Calculated properties

crystal	symmetry	system	theory	remark	calculated bandgap [eV]	observed
NbCu2	P6/mmm	(11-20) surface, 8.5 Å film	DFT-PBEsol	-	0.0	-
Zr₂N₂Te	P6₃/mmc	-	DFT-r2SCAN	-	0.0	-
(110)-oriented SrCu₃Ge₂ surface	C2/m	thickness t = 3.9 Å	DFT-HSE06	-	0.0	-
YInGaN₃	-	thin film exposing the (100) face, around 11 Å in thickness, indices relative to the ordered structure's axes, outermost N exchanged for As	DFT-HSE06	-	0.0	-
NdY₃S₆	P2₁/m	-	DFT-HSE06	-	1.7	-
BaCuTe₂	P4/nmm	-	DFT-HSE06	-	0.0	-
MgSc₂Ir	P4/mmm	-	HSE03	-	0.0	-
(100)-oriented BaPtGa₃ surface	I4mm	thickness t = 11.2 Å	DFT-HSE06	-	0.0	-
B1 cadmium oxide	-	-	DFT-HSE06	doubtful	0.9	optical gap 2.2 eV
(001)-oriented YPo surface	Fm-3m	thickness t = 9.4 Å	r2SCAN+rVV10	-	0.0	-
(001)-oriented BaSr surface	I4₁/amd	thickness t = 9.6 Å	DFT-HSE06	-	0.0	-
(0001)-oriented indium surface	P6₃/m	thickness t = 9.8 Å	DFT-HSE06	-	0.0	bulk In (phase not stated): band gap 0 eV (a metal, no gap)
(001)-oriented YPt₄Ge surface	Pmma	thickness t = 13.7 Å	DFT-HSE06	-	0.0	-
CuZnAs	P-3m1	-	WC	-	0.0	-
Sr4Bi2O	I4/mmm	-	DFT-PBEsol	-	0.8	-
Ir₄Ni	R-3m	-	DFT-HSE06	-	0.0	-